A nearest-neighbor Si_Zr–V_O pair in monoclinic zirconium dioxide (charge -1, spin 1/2, on the O site with 3 Zr at a mean 2.09 Å, about C1 symmetry, nucleus: Zr with 6 O at 2.03 to 2.31 Å and 1 Si at 2.77 Å, 2.77 Å from the atom with the most spin) was studied in DD-PBE0 on HSE06 geometries (remark: the isotropic part lacks core polarization), where its axial ⁹¹Zr hyperfine coupling b (A∥ = a + 2b) equals -9.99 MHz.
Within r²SCAN on HSE06 geometries, a nearest-neighbor Ti_Hf–Y_Zr pair in ordered Hf0.5Zr0.5O2 (space group #7) (polar orthorhombic phase, Hf and Zr in alternate (001) planes, charge 0, spin 1/2, about C1 symmetry, nucleus: Zr with 7 O at 1.98 to 2.29 Å, 3.15 Å from the atom with the most spin) (remark: hardly checked against measurements for such a metal; a lower, rearranged state exists; the isotropic part lacks core polarization; in a test radical the isotropic part was over 25% off the all-electron value) is found to have an axial ⁹¹Zr hyperfine coupling b (A∥ = a + 2b) of -0.29 MHz.